DFT results

tantalum(V) oxide (Ta2O5) in Cmmm, #65 (Cmmm starting structure) was studied in DFT (r2SCAN), where its softest optical mode frequency at q = 0 (negative if unstable) equals -35.16 cm^-1 and its relative permittivity εr (electronic contribution, averaged over directions) equals 4.885. When Ta2O5 (phase not stated) is measured, the electronic permittivity is 4.84 (refractive index squared).
rock-salt titanium monocarbide (uniaxially strained by -1% along [001]) was studied in MACE-MPA-0 (machine-learned potential), where its softest optical mode frequency at q = 0 (negative if unstable) equals 459.3 cm^-1.
NiZnGa2 in P-3m1 (at 2 GPa) was studied in PET-MAD-S 1.6 (machine-learned potential), where its softest optical mode frequency at q = 0 (negative if unstable) equals 109.9 cm^-1.
Pb2ZrHfO6 in Pmm2, #25 was studied in MACE-MPA-0 (machine-learned potential), where its softest optical mode frequency at q = 0 (negative if unstable) equals -58.05 cm^-1.
Within DFT-PBEsol, BaPbTi2O6 in P4mm, #99 (with the lattice vectors of SrPbTi2O6) is found to have a softest optical mode frequency at q = 0 (negative if unstable) of 24.12 cm^-1, a relative permittivity εr (electronic contribution, averaged over directions) of 7.101 and a n∞ (orientational average) of 2.665.
alpha-titanium ((0001) biaxial strain, ε = -0.8%) was studied in EAM (force field), where its softest optical mode frequency at q = 0 (negative if unstable) equals 116.7 cm^-1.
An ultrathin sheet of WMoTe4 was studied in MACE-MPA-0 (machine-learned potential), where its softest optical mode frequency at q = 0 (negative if unstable) equals 67.51 cm^-1.
AuSiAs in F-43m, #216 (with the lattice vectors of NiSiAs) was studied in MACE-MPA-0 (machine-learned potential), where its softest optical mode frequency at q = 0 (negative if unstable) equals 215.1 cm^-1.